DFT results

gas-phase dissociative ionization e⁻ + Mg(thd) → Mg⁺ + thd + 2 e⁻, thd: 2,2,6,6-tetramethyl-3,5-heptanedionato / r2SCAN-D4//ωB97X-D3(BJ) (remark: not checked against measurements) / thermodynamic threshold (T = 0 K): 11.01 eV
gas-phase ion-pair formation e⁻ + IrCp(CO)(CNMe) → IrCp(CO)⁺ + CNMe⁻ (as loosely held pieces) + e⁻, CNMe: methyl isocyanide / B2GP-PLYP-D3(BJ)//ωB97X-D3(BJ) (remark: not checked against measurements) / thermodynamic threshold (T = 0 K): 10.36 eV
the gas-phase dissociative ionization e⁻ + NCl2 → NCl + Cl⁺ + 2 e⁻ / ωB97M-V//ωB97X-D3(BJ) (remark: not checked against measurements) / thermodynamic threshold (T = 0 K): 14.95 eV
gas-phase dissociative ionization e⁻ + C6F5 → C6F4⁺ (SMILES Fc1c#cc(F)c(F)c1F) + F + 2 e⁻, parent molecule: pentafluorophenyl radical / r2SCAN-D4//ωB97X-D3(BJ) (remark: not checked against measurements) / thermodynamic threshold (T = 0 K): 13.69 eV
the gas-phase dissociative electron attachment e⁻ + GeCl(OMe) → Ge(OMe) + Cl⁻ / B2GP-PLYP-D3(BJ)//ωB97X-D3(BJ) (remark: not checked against measurements) / thermodynamic threshold (T = 0 K): 0.77 eV
electron-impact ion-pair formation from gas-phase Ge(SiH3)2 yielding Ge(SiH3)⁺ and SiH3⁻ / B2GP-PLYP-D3(BJ)//ωB97X-D3(BJ) (remark: not checked against measurements) / thermodynamic threshold (T = 0 K): 8.73 eV
dissociative electron capture by As(SiH3) in the gas phase to form As⁻ and SiH3 / PBE0-D3(BJ)//ωB97X-D3(BJ) (remark: not checked against measurements) / thermodynamic threshold (T = 0 K): 1.68 eV
gas-phase dissociative ionization e⁻ + SnH3(OMe) → SnH2(OMe) + H⁺ + 2 e⁻ / B2GP-PLYP-D3(BJ)//ωB97X-D3(BJ) (remark: not checked against measurements) / thermodynamic threshold (T = 0 K): 16.64 eV
the gas-phase dissociative ionization e⁻ + CF2ClI → CF2Cl⁺ + I + 2 e⁻ / ωB97M-V//ωB97X-D3(BJ) / thermodynamic threshold (T = 0 K): 10.42 eV
gas-phase dissociative attachment (e + Sb(NH2)2 → NH2 + Sb(NH2)⁻) / ωB97M-V//ωB97X-D3(BJ) (remark: not checked against measurements) / thermodynamic threshold (T = 0 K): 1.65 eV
gas-phase ion-pair formation e⁻ + GeH3(OtBu) → GeH3⁻ + OtBu⁺ (rearranged) + e⁻ / PBE0-D3(BJ)//ωB97X-D3(BJ) (remark: not checked against measurements) / thermodynamic threshold (T = 0 K): 7.88 eV
gas-phase dissociative electron attachment e⁻ + TiCpBr3 → TiBr3⁻ + Cp / r2SCAN-D4//ωB97X-D3(BJ) (remark: not checked against measurements) / thermodynamic threshold (T = 0 K): 1.19 eV
gas-phase dissociative ionization e⁻ + SiH3(Me-amd) → SiH2(Me-amd)⁺ + H + 2 e⁻, Me-amd: N,N'-dimethylacetamidinato / r2SCAN-D4//ωB97X-D3(BJ) (remark: not checked against measurements) / thermodynamic threshold (T = 0 K): 8.19 eV
gas-phase ion-pair formation e⁻ + Si(NH2)(NMe2) → Si(NH2)⁺ + NMe2⁻ + e⁻ / r2SCAN-D4//ωB97X-D3(BJ) (remark: not checked against measurements) / thermodynamic threshold (T = 0 K): 10.10 eV
TiF3(CO)⁻ formation by electron attachment to gas-phase TiF4(CO) with loss of a neutral fluorine atom / B2GP-PLYP-D3(BJ)//ωB97X-D3(BJ) (remark: not checked against measurements) / thermodynamic threshold (T = 0 K): 3.66 eV
production of CF3⁻ plus C6F5 by dissociative attachment of a free electron to vapor-phase C7F8, parent molecule: octafluorotoluene / PBE0-D3(BJ)//ωB97X-D3(BJ) (remark: not checked against measurements) / thermodynamic threshold (T = 0 K): 2.92 eV